Simulation summary

nickel monosilicide(0 1 0) [#59], slab thickness = 6.5 Å by PET-OMat-S (machine-learned potential) => surface energy 1.68 J/m2
hafnium digermanide(0 0 1) [#63], slab thickness = 9.4 Å by DFT-PBEsol => surface energy 1.37 J/m2
BaAgO₂(0 0 1) [#63], slab thickness = 6.6 Å by PET-OMAD-S (machine-learned potential) => surface energy 0.72 J/m2
zinc-blende GaP [F-43m], (110) surface, 3.9 Å film by DFT-PBEsol => surface energy 0.70 J/m2; vs expt.: surface energy 1.9 J/m² (zinc-blende, (110) face)
Fe₂AlB₂ MAB phase(1 0 0), slab thickness = 8.7 Å by DFT-PBEsol => surface energy 3.28 J/m2
PdAuSn₆Bi₂(0 0 1) [#3], slab thickness = 5.9 Å by PET-MAD-S 1.6 (machine-learned potential) => surface energy 0.30 J/m2
simple cubic Ge [Pm-3m], (001) surface, 8.1 Å film by MACE-MPA-0 (machine-learned potential) => surface energy 0.40 J/m2; vs expt.: Ge (Fd-3m): surface energy 1.06 J/m² ({111} implied)
VNbN₂(1 1 0) [#36], slab thickness = 11.8 Å by DFT (LDA) (remark: doubtful: it includes the strain energy of another functional's geometry) => surface energy 3.46 J/m2
ε-Cu₃Sn(1 0 0) [#59], slab thickness = 6.4 Å by PET-OMAD-S (machine-learned potential) => surface energy 1.02 J/m2
CoAgAl₂(1 1 0) [#123], slab thickness = 8.2 Å by DFT (LDA) (remark: doubtful: it includes the strain energy of another functional's geometry) => surface energy 1.76 J/m2
Mo₂Co(1 0 1) [#140], slab thickness = 5.5 Å by DFT-PBEsol => surface energy 3.34 J/m2
PbFCl-type zirconium oxysulfide(1 0 0), slab thickness = 5.4 Å by rSCAN (remark: doubtful: it includes the strain energy of another functional's geometry) => surface energy 1.10 J/m2
Ga3PAsSb [P3m1], (11-20) surface, 8.1 Å film by DFT-PBE (remark: doubtful: it includes the strain energy of another functional's geometry) => surface energy 0.44 J/m2
Ni2GeSi [Pmc21], (010) surface, 5.6 Å film by BLYP (remark: doubtful: it includes the strain energy of another functional's geometry) => surface energy 1.48 J/m2
zabuyelite (lithium carbonate) [#15], (0 0 1) face, slab thickness = 8.7 Å by RPBE (remark: doubtful: it includes the strain energy of another functional's geometry) => surface energy 0.13 J/m2
Pb2SSe [R-3m], (11-20) surface, 8.5 Å film by DFT-PBEsol => surface energy 0.36 J/m2